## amorphous SiO2 (4.1 OH/nm²), etch step (*O)2Si(OH)2 + H2O(g) + H2O(g) → (*O)Si(OH)3 + *OH + H2O(g) (H2O breaking the Si-O back bond, with a second H2O as the proton's relay), starting geometry around one Si atom: Si-O bonds of 1.60, 1.63, 1.64 and 1.64 Å, in a cell of 1.45 nm²
ωB97M-V//r2SCAN+rVV10 with a CCSD(T) cluster correction results
remark: not checked against measurements; one patch of a glass that a learned potential made; one site of one small amorphous model; the surface is metastable, as it has a lower form
co-adsorption energy of both molecules before reaction (negative if bound): -1.22 eV